DFT results

Ni6Pt4Co3Fe in Pm, #6 was studied in PBEsol, where its ρ equals 13.33 g/cm^3, its average nearest-neighbor distance equals 2.488 Å, its cell parameter a equals 4.510 Å, its length of lattice vector b equals 2.614 Å, its lattice parameter c equals 14.50 Å and its conventional-cell β equals 96.08 degrees.
Al8PNAs2Bi2Sb2 in Pm, #6 was studied in r2SCAN, where its ρ equals 4.427 g/cm^3, its average nearest-neighbor distance equals 2.373 Å, its cell parameter a equals 7.313 Å, its length of lattice vector b equals 4.214 Å, its lattice parameter c equals 13.38 Å and its conventional-cell β equals 102.9 degrees.
Zn2HgMgTe2Se2 in C2, #5 was studied in HSE06, where its ρ equals 5.629 g/cm^3, its average nearest-neighbor distance equals 2.571 Å, its cell parameter a equals 13.74 Å, its length of lattice vector b equals 6.060 Å, its lattice parameter c equals 6.073 Å and its conventional-cell β equals 116.2 degrees.
Within PBEsol, Cu2Al2Ti in R-3m, #166 is found to have a ρ of 5.453 g/cm^3, an average nearest-neighbor distance of 2.526 Å, a cell parameter a of 4.180 Å, a lattice parameter c of 13.82 Å, an avg. distance from Cu to its 12 NNs of 2.751 Å and an avg. distance from Al to its 12 NNs of 2.764 Å.
Within PBEsol, GaAl3Ni2Co2Ir4Hf4 in Fmm2, #42 is found to have a ρ of 13.31 g/cm^3, an average nearest-neighbor distance of 2.654 Å, a cell parameter a of 8.701 Å, a length of lattice vector b of 8.702 Å, a lattice parameter c of 12.32 Å and an avg. distance from Al to its 8 NNs of 2.657 Å.
In4Ir4CaSr in Cmmm, #65 was studied in PBEsol, where its ρ equals 10.42 g/cm^3, its average nearest-neighbor distance equals 2.713 Å, its cell parameter a equals 6.259 Å, its length of lattice vector b equals 11.01 Å, its lattice parameter c equals 6.271 Å and its avg. distance from Sr to its 16 NNs equals 3.447 Å.
Within HSE06, NiSrBaH4 in Cmcm, #63 is found to have a ρ of 4.315 g/cm^3, an average nearest-neighbor distance of 2.065 Å, a cell parameter a of 5.538 Å, a length of lattice vector b of 14.46 Å, a lattice parameter c of 5.527 Å and an avg. distance from Sr to its 8 NNs of 2.624 Å.
Within r2SCAN, PtPd2Yb in P4/mmm, #123 is found to have a ρ of 14.26 g/cm^3.
TeP2O6Cl2 in P-3, #147 was studied in HSE06+D3, where its ρ equals 2.681 g/cm^3, its average nearest-neighbor distance equals 1.659 Å, its cell parameter a equals 5.148 Å, its lattice parameter c equals 9.618 Å and its average nearest-neighbor distance for chlorine atoms equals 1.983 Å.
SnCr6Nb2 in Immm, #71 was studied in r2SCAN, where its ρ equals 8.249 g/cm^3, its average nearest-neighbor distance equals 2.512 Å, its cell parameter a equals 2.986 Å, its length of lattice vector b equals 8.959 Å, its lattice parameter c equals 9.278 Å and its avg. distance from Nb to its 14 NNs equals 2.805 Å.
Within rev-vdW-DF2, Sb2Se5 in C2/m, #12 is found to have a ρ of 4.927 g/cm^3, a length of lattice vector b of 3.843 Å, a conventional-cell β of 102.7 degrees and an avg. distance from Se to its 2 NNs of 2.680 Å.
Within PBEsol, GaCd2LiSe3S in Cm, #8 is found to have a ρ of 4.778 g/cm^3, an average nearest-neighbor distance of 2.423 Å, a cell parameter a of 8.387 Å, a length of lattice vector b of 8.360 Å, a lattice parameter c of 7.009 Å and a conventional-cell β of 126.2 degrees.
SnCaRb2 in Cmcm, #63 was studied in r2SCAN, where its ρ equals 2.626 g/cm^3, its average nearest-neighbor distance equals 3.519 Å, its cell parameter a equals 11.74 Å, its length of lattice vector b equals 9.520 Å, its lattice parameter c equals 7.463 Å and its avg. distance from Ca to its 2 NNs equals 3.100 Å.
SnHfZn2O6 in P2_1/c, #14 was studied in r2SCAN, where its ρ equals 7.816 g/cm^3, its average nearest-neighbor distance equals 2.021 Å, its cell parameter a equals 5.305 Å, its length of lattice vector b equals 5.365 Å, its lattice parameter c equals 9.440 Å and its conventional-cell β equals 124.0 degrees.
Al6IrCuCo6Ag2 in I4mm, #107 was studied in r2SCAN, where its ρ equals 7.714 g/cm^3, its average nearest-neighbor distance equals 2.517 Å, its cell parameter a equals 4.317 Å, its lattice parameter c equals 22.80 Å, its avg. distance from Cu to its 10 NNs equals 2.556 Å and its avg. distance from Ir to its 10 NNs equals 2.561 Å.
Within r2SCAN, Si5Ge3O16 in P1, #1 is found to have a ρ of 3.509 g/cm^3, an average nearest-neighbor distance of 1.632 Å, a cell parameter a of 7.237 Å, a length of lattice vector b of 7.259 Å, a lattice parameter c of 7.280 Å and an avg. distance from Si to its 4 NNs of 1.618 Å.
InSn5GaBi in P4/mmm was studied in PBEsol, where its ρ equals 7.926 g/cm^3, its average nearest-neighbor distance equals 3.220 Å, its cell parameter a equals 4.878 Å, its lattice parameter c equals 8.692 Å, its avg. distance from In to its 12 NNs equals 3.264 Å and its avg. distance from Sn to its 12 NNs equals 3.342 Å.
CdIrAlSn in Cmc21 was studied in r2SCAN, where its ρ equals 9.825 g/cm^3, its average nearest-neighbor distance equals 2.656 Å, its cell parameter a equals 4.014 Å, its length of lattice vector b equals 9.716 Å, its lattice parameter c equals 7.806 Å and its avg. distance from Sn to its 12 NNs equals 3.014 Å.
Within HSE06+D3, Zr5HfS2Se10 in P1, #1 is found to have a ρ of 5.388 g/cm^3, an average nearest-neighbor distance of 2.616 Å, a cell parameter a of 6.491 Å, a length of lattice vector b of 9.034 Å, a lattice parameter c of 9.039 Å and an avg. distance from Zr to its 6 NNs of 2.661 Å.
Ga2InRh2La3 in Amm2, #38 was studied in PBEsol, where its ρ equals 7.815 g/cm^3, its average nearest-neighbor distance equals 2.789 Å, its cell parameter a equals 4.039 Å, its length of lattice vector b equals 13.20 Å, its lattice parameter c equals 6.991 Å and its avg. distance from In to its 10 NNs equals 3.240 Å.
Within PBEsol, Cd2PdMn3Ti2 in Fmmm, #69 (remark: doubtful) is found to have a ρ of 8.316 g/cm^3, an average nearest-neighbor distance of 2.687 Å, a cell parameter a of 6.904 Å, a length of lattice vector b of 8.235 Å, a lattice parameter c of 8.314 Å and an avg. distance from Mn to its 12 NNs of 2.771 Å.
Zn2AgCu3Ge2Se8 in C2, #5 was studied in r2SCAN, where its ρ equals 5.559 g/cm^3, its average nearest-neighbor distance equals 2.414 Å, its cell parameter a equals 7.944 Å, its length of lattice vector b equals 11.40 Å, its lattice parameter c equals 7.955 Å and its conventional-cell β equals 90.03 degrees.
ZnCd2NAs in P2_1/m, #11 was studied in r2SCAN, where its ρ equals 6.995 g/cm^3, its average nearest-neighbor distance equals 2.211 Å, its cell parameter a equals 6.752 Å, its length of lattice vector b equals 3.668 Å, its lattice parameter c equals 7.558 Å and its conventional-cell β equals 105.9 degrees.
Ba8SrCa3N4Bi4 in I4/mmm, #139 was studied in r2SCAN, where its ρ equals 5.847 g/cm^3, its average nearest-neighbor distance equals 2.861 Å, its cell parameter a equals 11.11 Å, its lattice parameter c equals 10.12 Å, its avg. distance from Sr to its 2 NNs equals 2.648 Å and its avg. distance from Ca to its 2 NNs equals 2.490 Å.